r2SCAN meta-GGA predicts that an O atom (bonded to 2 In and 1 Ga; 3.70 Å from the defect) at an O vacancy holding one H (charge -1; as H on metal; the missing O was bonded to 4 In; nearest metals In at 2.1 Å, In at 2.2 Å, In at 2.3 Å, In at 2.4 Å and Ga at 2.7 Å) in amorphous ternary oxide containing indium and gallium in a mole ratio of 2 to 1 (remark: such values missed their lab check; a learned potential made the glass; it may ionize in a larger cell; metals trap two of the electrons, and in HSE06 such forms are almost never as stable as charge +1) has a quadrupole coupling C_Q of ¹⁷O of 5.15 MHz and a field-gradient asymmetry η of 0.22.